Calculated properties

orthorhombic Al3InP3As in Pmm2, no. 25, pressurized to 4.5 GPa; r2SCAN meta-GGA; lowest ω_opt(Γ) (< 0 if imaginary) 72.49 1/cm; ε∞ (isotropic average) 7.926; isotropically averaged refractive index n(λ → ∞) 2.815
tetragonal ZnIr2V in P4/mmm, no. 123; MACE-MPA-0 (machine-learned potential); lowest ω_opt(Γ) (< 0 if imaginary) 75.98 1/cm
monoclinic NaK2RbBr4 in P2/m, no. 10; PET-MAD-S 1.6 (machine-learned potential); lowest ω_opt(Γ) (< 0 if imaginary) 39.90 1/cm
cubic ZnRu2Nb in Fm-3m, no. 225, pressurized to 10 GPa; DFT (PBEsol); lowest ω_opt(Γ) (< 0 if imaginary) 194.6 1/cm
tetragonal ZnAgPt2 in P4/mmm, no. 123, pressurized to 6 GPa; HISS; lowest ω_opt(Γ) (< 0 if imaginary) 79.50 1/cm
trigonal ordered Sn0.25Si0.75 in P-3m1, no. 164, pressurized to 3 GPa; r2SCAN meta-GGA; lowest ω_opt(Γ) (< 0 if imaginary) 48.88 1/cm; κl,avg (300 K) 52.20 W/m-K; basal-plane (⊥ c) lattice thermal conductivity at T = 300 K 60.79 W/m-K; lattice thermal conductivity κL along c at 300 K 35.00 W/m-K; average lattice thermal conductivity of the isotopically pure crystal at 300 K 58.65 W/m-K
Ga5AlN4Sb2 in Pmm2; r2SCAN meta-GGA; lowest ω_opt(Γ) (< 0 if imaginary) -323.1 1/cm
orthorhombic Mo2W3Ta in Cmm2, no. 35; PET-MAD-S 1.6 (machine-learned potential); lowest ω_opt(Γ) (< 0 if imaginary) 61.82 1/cm
RhInO4 in P21/c; HISS; lowest ω_opt(Γ) (< 0 if imaginary) 101.1 1/cm
rhombohedral Lu4Ba3O9 in R3, no. 146; DFT (PBEsol); lowest ω_opt(Γ) (< 0 if imaginary) 32.61 1/cm; ε∞ (isotropic average) 4.402; isotropically averaged refractive index n(λ → ∞) 2.098; birefringence n∥ − n⊥ relative to the optic axis 0.039
B11 CuTi, +1.5% (110) biaxial strain; EAM (force field); lowest ω_opt(Γ) (< 0 if imaginary) 153.2 1/cm
tetragonal AlGaBaSe4 in P4/nbm, no. 125, +1.5% (001) biaxial strain; rVV10; lowest ω_opt(Γ) (< 0 if imaginary) 31.01 1/cm
trigonal Cu2CaBaP2 in P-3m1, no. 164; DFT (PBEsol); lowest ω_opt(Γ) (< 0 if imaginary) 91.78 1/cm
orthorhombic Al3PtRhRu in Amm2, no. 38, +1.5% (001) biaxial strain; PET-OMAD-S (machine-learned potential); lowest ω_opt(Γ) (< 0 if imaginary) 109.5 1/cm
paraelectric Al2BaO4, +1.8% shear deformation between [1-100] and [0001]; r2SCAN meta-GGA; lowest ω_opt(Γ) (< 0 if imaginary) 60.13 1/cm; ε∞ (isotropic average) 2.855; isotropically averaged refractive index n(λ → ∞) 1.690; vs measured: unstrained Al2BaO4 (P63): refractive index 1.683 (at 589 nm)
cubic Ir4YMg in F-43m, no. 216; HSE12s; lowest ω_opt(Γ) (< 0 if imaginary) -42.06 1/cm
monoclinic PbSnK4Se2Te2 in Pm, no. 6; DFT (PBEsol); lowest ω_opt(Γ) (< 0 if imaginary) 36.44 1/cm
monoclinic TeS2 in C2, no. 5, +4.5% shear deformation between [001] and [010]; r2SCAN+D3(BJ) (remark: doubtful: it relaxed to a cell whose proportions differ from the given one's by over 8%); lowest ω_opt(Γ) (< 0 if imaginary) 126.6 1/cm
trigonal ordered ZnS0.5Te0.5 in P3m1, no. 156, +3% axial strain along [11-20] at fixed cross-section; MACE-MPA-0 (machine-learned potential); lowest ω_opt(Γ) (< 0 if imaginary) 32.31 1/cm
tetragonal ordered SrS0.5Te0.5 in P4/mmm, no. 123; vdW-DF-C09; lowest ω_opt(Γ) (< 0 if imaginary) 55.24 1/cm
trigonal TiHfGe2C4 in P3m1, no. 156, constrained to the HfTiSi2C4 lattice; DFT (PBEsol); lowest ω_opt(Γ) (< 0 if imaginary) 17.09 1/cm
ScRhAu2 in P4/mmm, -3% uniaxial strain along [110]; DFT (PBEsol); lowest ω_opt(Γ) (< 0 if imaginary) 96.26 1/cm
MgAu2ZnSn in P3m1; DFT (PBEsol); lowest ω_opt(Γ) (< 0 if imaginary) 39.26 1/cm
Rb4Na2PAs in P-6m2, on the lattice of K4Na2PAs; HSE06 hybrid DFT; lowest ω_opt(Γ) (< 0 if imaginary) 53.12 1/cm